Calculated properties

Formula & Symmetry & Method & Calculated Eg [eV] \\
\hline
Co2 Fe2 Mn3 & R-3m, no. 166 & HISS & 0.00 \\